Computed values

Vacancy-mediated beryllium diffusion in tungsten monocarbide (WC) (P-6m2) (on C's site, paired with a vacancy of C) was studied in RPBE on r2SCAN geometries (remark: not checked against measurements; activation energies built on it missed their lab check), where its E_m in the (001) plane equals 2.92 eV, its upper bound on the migration barrier for three-dimensional diffusion equals 4.65 eV and its E_saddle,max (solute hops) − E_min (solute–vacancy pair) equals 0.79 eV. substitutional Ta replacing one Si atom in the outermost plane of the Si-terminated C49-TiSi₂(021) surface (axes a < c < b) was studied in r2SCAN+rVV10 on rescaled rev-vdW-DF2 geometries (remark: the same calculation in rev-vdW-DF2 missed its lab check on pure metals; the real surface would probably be partly covered by its own adatoms; metastable, as the impurity lies lower away from the site), where its Ta_Si defect formation energy with chemical potentials from solid Ta and solid Si equals 1.96 eV and its E_seg (vs. equivalent site 5.4 Å deep, negative when this site is preferred) equals 0.57 eV. the reaction Rh(CH₂CHCH₂)₃* + H* → Rh(CH₂CHCH₂)₂* + CH₃CHCH₂* on the Rh(111) surface was studied in RPBE//rev-vdW-DF2 (remark: this method puts whole depositions too far uphill), where its reaction energy with each species adsorbed separately equals -1.69 eV. A pair made of interstitial fluorine and a vanadium substitutional on silicon in 4H-carborundum (4H polytype, charge +1, spin 1/2, on the quasi-cubic site of Si, about C1 symmetry, nucleus: C with 3 Si at 1.82 to 1.87 Å and 1 V at 1.99 Å, 1.99 Å from the atom with the most spin) was studied in r2SCAN on HSE06 geometries (remark: in a test radical the isotropic part was over 25% off the all-electron value), where its A_iso(¹³C) equals -7.02 MHz and its axial component b of the carbon-13 hyperfine tensor (A∥ = a + 2b) equals 2.87 MHz. Within PBE0-D3(BJ) on r2SCAN+rVV10 geometries, the reaction Si-C + H2S → Si-SH + H-C of one molecule with one Si-C bond in hydrogenated amorphous silicon carbide (a-SiC:H, 42 at.% H, Si₄₀C₄₄H₆₀ cell) (at one 1.86 Å bond picked as typical, with the attacked Si bonded to 1 H and 3 C, and the leaving C to 4 Si at angles of 95°, 104° and 109° to the bond) (remark: barely checked against measurements; the glass is a bond-switching model; probably about 0.2 eV too low, to judge by coupled cluster on molecules) is found to have a transition-state energy relative to the gas-phase molecule and pristine glass of 3.11 eV and an activation energy relative to the molecule's lowest-energy state next to the bond of 2.84 eV. Within HSE06 ΔSCF on r2SCAN+rVV10 geometries, a Cl atom (bonded to Ta, and to Si of the surface) of intact adsorbed TaCl5 on Si₀.₅Ge₀.₅(100)-p(2×2) (clean, asymmetric-dimer model) (coverage 0.82 per nm²) (remark: not checked against measurements; one random arrangement of the alloy; partly dissociated, with a bond stretched by over 18%) is found to have a Cl 2p3/2 core-level shift vs. the mean of the 5 Cl atoms bonded to Ta in gas-phase TaCl₅ of -1.79 eV. Within r2SCAN on HSE06 geometries, a pair made of an yttrium substitutional on hafnium and a titanium substitutional on hafnium in ferroelectric orthorhombic hafnium dioxide (charge 0, spin 1/2, about C1 symmetry, nucleus: Hf with 7 O at 2.04 to 2.22 Å, 3.19 Å from the atom with the most spin) (remark: a lower, rearranged state exists; the electron may be partly the host's own) is found to have an atomic spin population (Voronoi partitioning) of -0.004 electrons. SiH₃N(CH₃)₂ adsorbed on the Si-terminated (111) face of NiSi₂ after preadsorption of 5.2 CH₂CHCH₂ species per nm² (1.15 nm² cell) was studied in RPBE//rev-vdW-DF2 (remark: the same calculation in rev-vdW-DF2 missed its lab check on clean surfaces; the surface itself rearranges; the layer has a lower arrangement that the search missed; the search may have missed a lower arrangement of the layer), where its E_ads (negative if bound) equals 0.23 eV. Within ωB97M-V/C-PCM//B3LYP-D4, the SiF₂-Si + NH₂O⁻ reaction in water (Si–Si cleavage, (100)-like edge of the H-capped Si10 cage) (3 further explicit waters, etchant at 1 mol/L, associative path) (remark: this method missed its lab check) is found to have a ΔG‡(25 °C, largest rise from reactants or any earlier minimum) of 33.7 kJ mol⁻¹ and a base-10 logarithm of the per-bond Eyring rate in s⁻¹ at 25 °C and an etchant concentration of 1 mol L⁻¹ of 6.9. one adsorbed cobalt atom at a step with a triangular microfacet (B type) on the (0001) surface of zirconium was studied in r2SCAN+rVV10 (remark: this method missed its lab check on metal adatoms; functionals disagree on its spin; the slab's magnetism may be an artefact), where its adsorption energy of the adatom attached to the step from the lower terrace, free-atom reference (negative = bound) equals -4.833 eV. Within r2SCAN+rVV10, an isolated Ag adatom on Mo(110) under 1.5% biaxial tensile strain is found to have a closest Mo separation at the energetically most favourable adsorption site of 2.74 Å, a height above the topmost atom of the clean surface at the most stable adsorption site of 2.17 Å, a QTAIM (Bader) charge at the minimum-energy site of -0.27 e and an adatom local spin magnetic moment, magnitude, by Hirshfeld analysis at the energetically most favourable site of 0.00 μ_B. A P atom (bonded to 3 H, and to W of the surface) of intact adsorbed PH3 on uncovered (110) face of tungsten (coverage 0.88 per nm²) was studied in r2SCAN ΔSCF on r2SCAN+rVV10 geometries (remark: not checked against measurements; at best metastable, as a reacted form is lower), where its E_B(P 2p3/2) + Φ(adsorbate-free surface) − E_B(P 2p3/2 of P bonded to 3 H in gas-phase PH₃) equals -1.49 eV, its initial-state P 2p3/2 binding energy shift (vs. P bound to 3 H in gaseous PH₃, work function of the adsorbate-free surface added) equals 1.76 eV and its final-state (FS) term of the P 2p3/2 CLS (ref. P bound to 3 H in PH₃ gas, adsorbate-free surface WF added) equals -3.25 eV. The mean spectrum of 8 random O atoms in amorphous In-Ga-O with In:Ga = 1:2 (defect-free, quenched sample 8, 1 eV broadening, energy scale calibrated to ZnO's measured peak) was studied in LAK with a full core hole on r2SCAN geometries (remark: not checked against measurements; a learned potential made the glass), where its σ_peak (O K-edge absorption, 1st of 2 peaks) equals 1.12 Mb and its oxygen K-edge photoabsorption cross section at peak 2 of 2 equals 0.86 Mb. Mg diffusion along the symmetrical [1-10] tilt boundary (Σ = 3, (112) boundary plane) in face-centred cubic Al was studied in GGA-PBEsol (remark: the same calculation in r2SCAN missed its lab check; may depend on the cell's width), where its Mg interstitial(cy) migration barrier along [1-10] equals 0.72 eV. N on O's site in bixbyite In2O3 (Ia-3) (net spin 0 μB at charge +5 and 1 μB at charge +4) was studied in HISS (remark: it has rearranged away from the named sites; an unsure charge correction; the same atoms are lower as another defect; such values missed their lab check), where its Franck–Condon shift d_FC in charge state +5, from the geometry of charge state +4 equals 1.52 eV, its Huang–Rhys factor for lattice relaxation after the charge-state change +4 → +5, evaluated in charge state +5 equals 46, its 1D effective phonon energy ħΩ, charge +5, +5/+4 CCD equals 30 meV, its Franck–Condon shift d_FC in charge state +4, from the geometry of charge state +5 equals 1.59 eV, its Huang–Rhys factor for lattice relaxation after the charge-state change +5 → +4, evaluated in charge state +4 equals 48 and its 1D effective phonon energy ħΩ, charge +4, +5/+4 CCD equals 30 meV. Within r2SCAN+rVV10, α-In₂Se₃-prototype monolayer AlGaSSe₂ (top to bottom Se-Ga-S-Al-Se) (relaxed from a polar start, fourfold metal below and sixfold above) (remark: not checked against measurements; the polar form has no barrier to reversal; another form is lower than the polar one) is found to have a thickness from atomic positions (z_max − z_min) of 6.06 Å, a central-anion displacement above the metal mid-height of 0.318 Å, an out-of-plane polarization P_2D (positive upward) of -12.78 pC/m and an electrostatic potential jump across the slab, top minus bottom vacuum of -1.443 V.